First-principles data

GGA-PBEsol predicts that AgCrPd2 in P4/mmm, tetragonal has a bulk modulus K of 162 GPa.
PET-MAD-S 1.6 (machine-learned potential) predicts that AlCu5Zn2 in I4/mmm, tetragonal has a bulk modulus K of 121 GPa.
SevenNet-0 (machine-learned potential) predicts that AsGa2In2N3 in P3m1, trigonal has a bulk modulus K of 78 GPa.
PET-OMAD-S (machine-learned potential) gives Ge2TaTi2 in P4/mbm, tetragonal a bulk modulus K of 152 GPa.
PET-OMat-S (machine-learned potential) predicts that Fe3Ir8 in C2/m, monoclinic has a bulk modulus K of 249 GPa.
MACE-MPA-0 (machine-learned potential) predicts that MoRu2Si3Zr3 in Amm2, orthorhombic has a bulk modulus K of 195 GPa.
MACE-MPA-0 (machine-learned potential) predicts that FeTi3 in Pm-3n, cubic has a bulk modulus K of 130 GPa.
GGA-PBEsol gives Pt6Ni2Al in C2/m a bulk modulus K of 253 GPa.
PET-OMAD-S (machine-learned potential) gives Ag5Pt7 in P2/m, monoclinic a bulk modulus K of 191 GPa.
HSE06 gives ZrPtPd4 in F-43m a bulk modulus K of 192 GPa.
GGA-PBEsol gives Ag2CoF6Pd in P-1, triclinic a bulk modulus K of 67 GPa.
GGA-PBEsol gives AgCuZn2 in I-4m2 a bulk modulus K of 123 GPa.
SevenNet-l3i5 (machine-learned potential) gives Pd4Ag3 in Immm a bulk modulus K of 137 GPa.
MACE-MPA-0 (machine-learned potential) predicts that IrMnP2Sr in I-4m2, tetragonal has a bulk modulus K of 70 GPa.
SevenNet-0 (machine-learned potential) predicts that Ge2NY4 in I4/mmm, tetragonal has a bulk modulus K of 88 GPa.
PET-MAD-S 1.6 (machine-learned potential) gives KTlAu2Te2 in P-3m1 a bulk modulus K of 32 GPa.
HSE06 predicts that MnV3Cr3Ru in Pmmm (remark: doubtful: a missing or small moment may come from starting with too little spin, or none) has a bulk modulus K of 274 GPa.
PET-MAD-S 1.6 (machine-learned potential) predicts that AlAs2In2N in P3m1, trigonal has a bulk modulus K of 76 GPa.
PET-OMat-S (machine-learned potential) gives AlGaMgSe2Te2 in P1, triclinic a bulk modulus K of 29 GPa.
AM05 predicts that SrLa2 in I4/mmm has a bulk modulus K of 22 GPa.
PET-OMat-S (machine-learned potential) predicts that AuTiZn2 in F-43m, cubic has a bulk modulus K of 114 GPa.
r²SCAN gives LaO6Sc3 in R3, rhombohedral a bulk modulus K of 160 GPa.
PET-OMat-S+D3(BJ) (machine-learned potential) predicts that GeInTe3 in P-31m, trigonal has a bulk modulus K of 25 GPa.
GGA-PBEsol predicts that LaAu2ZnAl in F222 has a bulk modulus K of 101 GPa.
SevenNet-0 (machine-learned potential) gives SrCa5Sn10 in Amm2 a bulk modulus K of 31 GPa.
HSE06 predicts that Hf2NiSi2 in P4/mbm, tetragonal has a bulk modulus K of 168 GPa.
SevenNet-l3i5+D3(BJ) (machine-learned potential) gives Ca6OSn2 in Fm-3m, cubic a bulk modulus K of 42 GPa.
GGA-PBEsol predicts that MgY2Zn2Cd2 in C2/m has a bulk modulus K of 66 GPa.
GGA-PBEsol gives Cu8P in I4/mmm, tetragonal a bulk modulus K of 166 GPa.
GGA-PBEsol gives CdGeIn2N4 in I-42m, tetragonal a bulk modulus K of 146 GPa.
GGA-PBEsol predicts that KGeF2Cl in P21/m has a bulk modulus K of 12 GPa.
PET-OMat-S (machine-learned potential) gives PdNi4S8 in F-43m a bulk modulus K of 80 GPa.